Simulation summary

AlIn2S2Te2 (P3m1), 3 GPa; PBE+D3(BJ) (remark: doubtful); c lattice constant: 12.24 Å
Mg2SiSe6S, sheet; HSE06@PBE; calculated direct gap Eg,dir: 2.124 eV
Br3Cl3LaY (P-6), (0001) plane strained biaxially by +2.25%; GGA-PBE (remark: doubtful); average electron effective mass: 3.02 m_e
rocksalt rubidium fluoride (Fm-3m), (110) plane strained biaxially by -2%; RPBE+D3; ΔE vs. the undeformed cell: 3.099 meV/atom; mean in-plane stress (negative in compression): -0.823 GPa